Crystal	System	Method	Remark	log10(k_reverse [s⁻¹]) at 125 °C, incl. ZPE	log10(k_reverse [s⁻¹]) at 400 °C, incl. ZPE
O vacancy near the interface of Hf₀.₅Zr₀.₅O₂/SiO₂ on Si(001)	4.6 Å into the amorphous Hf0.5Zr0.5O2 from interface 2, the first interface of SiO2 with Hf0.5Zr0.5O2, total charge +1, reaction: H in the O vacancy → the vacancy + H on a nearby anion	HISS + transition-state theory with a kT/h prefactor	one path at one site in one model; an end point may not be fully relaxed; more than one step, with one saddle converged; the end differs between HSE06 and r2SCAN; not checked against measurements	5.7	8.9